Computed values

DFT (LDA) run on Hf₃Te₂ [I4/mmm, #139], In dopant on a Hf site (InHf) (10-fold site), 1-in-15 replacement finished: electronic DOS in a window of about ±0.4 eV centered on the Fermi energy = 0.558 states/eV per atom
DFT (LDA) run on TiNb₃C₂N₂ [R3m, #160], neutral Ti monovacancy (VTi), 32-atom supercell finished: electronic DOS in a window of about ±0.4 eV centered on the Fermi energy = 0.339 states/eV per atom
rev-vdW-DF2 run on Ti2Co3Ni [R-3m], Hf substituting for Ti, 1 in 8 (remark: doubtful: the cells may be in different spin or electronic states, so their differences needn't come from the stated change) finished: electronic DOS in a window of about ±0.4 eV centered on the Fermi energy = 1.421 states/eV per atom
DFT-PBEsol run on SrAgCuSi₂ [I4̄m2, #119], Zn dopant on a Si site (ZnSi), 1-in-10 replacement finished: electronic DOS in a window of about ±0.4 eV centered on the Fermi energy = 0.353 states/eV per atom
OFR2 run on Ti2ZrMoC4 [R3m], Sc substituting for Zr, 1 in 4 finished: electronic DOS in a window of about ±0.4 eV centered on the Fermi energy = 0.260 states/eV per atom
DFT-r2SCAN run on Rh₇Ge [Pmm2, #25] finished: electronic DOS in a window of about ±0.4 eV centered on the Fermi energy = 1.255 states/eV per atom
DFT (LDA) run on Hf3VN4 [Pm-3m] (remark: not the ground state) finished: electronic DOS in a window of about ±0.4 eV centered on the Fermi energy = 0.487 states/eV per atom, near-E_F spin polarization = 27.46 %, largest on-site spin moment = 1.335 μ_B
DFT-r2SCAN run on Sc₈As₃Te₃Se [R3̄m, #166], neutral Se-on-As antisite (SeAs), 30-atom supercell finished: electronic DOS in a window of about ±0.4 eV centered on the Fermi energy = 0.542 states/eV per atom